Simulation summary

[r²SCAN+rVV10] SiBCN glass (H atomic fraction 8%, model stoichiometry Si28B24N54C8H10), one CH4 molecule (remark: not checked against measurements; the glass is a bond-switching model; for the intact gas, which may also react with the glass; in some cells counted from a lower form of the glass): median diffusion activation energy E_D (5 cells, maximum along the most favourable pathway through the glass, measured from the most stable site) = 2.30 eV, ZPE-corrected E_a for diffusion (energy maximum on the lowest-barrier route through the amorphous solid, relative to the deepest site, median of 5 cells) = 2.40 eV
[PBE0-D3(BJ) on r²SCAN+rVV10 geometries] AlN in non-crystalline form, one Ar atom (remark: not checked against measurements; a learned potential made the glass; in some cells a lower path may be missing, or one of the path's saddles is unconfirmed, so the barrier may be too low, or counted from a lower form of the glass): median diffusion activation energy E_D (5 cells, maximum along the most favourable pathway through the glass, measured from the most stable site) = 4.87 eV
[r²SCAN on r²SCAN+rVV10 geometries] organosilicate glass (SiCOH) with one methyl group to three Si (modelled as Si30C10O55H30), one NO molecule (remark: not checked against measurements; the glass is a bond-switching model; the search can miss sites where the gas takes an electron or reacts; in some cells the gas only turns or shifts at the saddle, or the top is approximate, as no saddle converged, or the barrier is only a lower bound for its path, or a lower site may be missing): median diffusion activation energy E_D (5 cells, maximum along the most favourable pathway through the glass, measured from the most stable site) = 0.59 eV
[rev-vdW-DF2 on r²SCAN+rVV10 geometries] Al2SiO5 in non-crystalline form, one Ar atom, bottleneck geometry for a single cell: centre to nearest atom of the empty glass 1.48 Å, ring composition 5 Al, 2 Si and 7 O, shortest guest–glass separation Ar···O 2.46 Å (remark: not checked against measurements; a learned potential made the glass; bonds of the glass change; counted from a lower form of the glass): migration barrier from the lowest-energy site to the highest saddle point on the most favorable path through the glass = 1.98 eV
[r²SCAN+rVV10] amorphous hydrogenated silicon carbonitride (a-SiCN:H) containing 21 at.% hydrogen (Si46N32C26H28 model), one Kr atom, at the limiting constriction of one cell, ringed by 11 Si, 5 C and 6 N atoms, centre 1.73 Å from the nearest atom of the unperturbed matrix, nearest contact Kr–H at 2.34 Å (remark: not checked against measurements; the glass is a bond-switching model; counted from a lower form of the glass): migration barrier from the lowest-energy site to the highest saddle point on the most favorable path through the glass = 1.40 eV